Computed values

When Sc on Hf's site next to interstitial Cu in monoclinic HfO2 [P21/c] (charge +2, atom: O with 1 Cu at 1.82 Å, 2 Hf at 2.16 to 2.22 Å and 1 Sc at 2.23 Å, 1.8 Å from the defect) is calculated with DFT-r2SCAN, the ground-state Bader charge of O is -1.16 e and the shift in the QTAIM atomic charge of O from its value in the defect-free crystal is 0.14 e.
We ran r²SCAN on r²SCAN+rVV10 geometries on a surface O atom (bonded to H and Si, and to Ga of the adsorbate; donating an H bond to O; level with the adsorbate-free surface's top heavy atom) beside intact adsorbed Ga2Cl6 on α-cristobalite SiO2(101) slab with single (Q3) silanols at a coverage of 4.9 nm⁻² (coverage 0.61 per nm²) (remark: partly dissociated, with a bond stretched by over 18%) and found that its ground-state Bader charge of O is -1.45 e and its Bader atomic charge q(O) in the core-hole final state, hole charge counted is -0.92 e.